Computed values

Formula & System & Method & Remark & Bond length averaged over the stretching bonds [angstrom] \\
\hline
Q³ α-cristobalite SiO$_2$(101) surface (4.9 SiOH nm⁻²) & band of the Mo-O stretch of O bonded to Mo (one mode per cell) at the reacting site after the step O-MoOCl3* + H2O → O-MoOCl2(OH)* + HCl (earlier: MoOCl4 binds at O-H and loses Cl as HCl), 1.6 nm² supercell & rev-vdW-DF2 & the product may have lower forms & 1.670 \\